Calculated properties

rVV10 predicts that a 2D form of NbGeTe4 (Cmc2_1) (2-layer slab) has a cleavage energy Ecl of 0.47 J m-2.
r2SCAN+D3(BJ) predicts that a 2D form of ZrSnS4 (Pmc2_1) (number of layers: 1) has a cleavage energy Ecl of 0.30 J m-2.
r2SCAN+D3(BJ) predicts that a 2D form of ordered HfS0.5Se1.5 (Pmn2_1) (3-layer slab) has a cleavage energy Ecl of 0.34 J m-2.
rVV10 predicts that a sheet of Sn5S8Se2 (C2/m) (1 layer) has a cleavage energy Ecl of 0.35 J m-2.
r2SCAN+D3(BJ) gives a sheet of YbOBr (P4/nmm) (3 layers) a cleavage energy Ecl of 0.32 J m-2.
r2SCAN+D4 gives a 2D form of AsSeCl (P6_3mc) (5-layer slab) a cleavage energy Ecl of 0.43 J m-2.
rVV10 predicts that a 2D form of WSnS2Se2 (Cm) (2-layer slab) has a cleavage energy Ecl of 0.44 J m-2.
r2SCAN+D4+SOC gives a sheet of InTe (R-3m) (2 layers) a cleavage energy Ecl of 0.20 J m-2.